First-principles data

[scalar-relativistic ωB97M-V] an isolated pair of neutral Ti and Cs atoms, lowest electronic state found, relative to the separate atoms (remark: not checked against measurements): pair potential V(r) at r = 0.3 Å = 7715.6 eV, pair potential V(r) at r = 0.35 Å = 5219.2 eV, pair potential V(r) at r = 0.4 Å = 3680.6 eV, pair potential V(r) at r = 0.45 Å = 2683.2 eV, pair potential V(r) at r = 0.5 Å = 1972.4 eV, pair potential V(r) at r = 0.6 Å = 1087.3 eV
[HISS] O vacancy near the amorphous HfO2/amorphous In2O3 interface, 6.5 Å into the amorphous In2O3 from interface 1, total charge 0, reaction: the O vacancy + H2 → 2 H on its cations (remark: one path at one site in one model; an end point may not be fully relaxed; the path dips below its end; not checked against measurements): ΔE_FS vs. neutral site + H2(g) = 0.23 eV
[a collision-limit estimate on ωB97M-V//PBE0-D3(BJ)] gas-phase reaction AsH2(NiPr2) → AsH2 + NiPr2 (remark: not checked against measurements): log10 of an upper bound on the high-pressure rate constant in s⁻¹ at 200 °C = -4.2, log10 of an upper bound on the high-pressure rate constant in s⁻¹ at 300 °C = -0.2, log10 of an upper bound on the high-pressure rate constant in s⁻¹ at 400 °C = 2.6
[RPBE//rev-vdW-DF2] adsorbed cyclo[CH2CH2CH2CHCHCH] on the Si-terminated tetragonal WSi2(112) surface (remark: the same calculation in rev-vdW-DF2 missed its lab check): formation energy (reference species: CH4(g), H2(g)) = 6.04 eV